Computed values

Calculations on Sn4Si3C (P3m1) with DFT (r2SCAN) (remark: without LO-TO splitting) yield a maximum zone-center phonon frequency (no LO-TO splitting) of 543 cm^-1.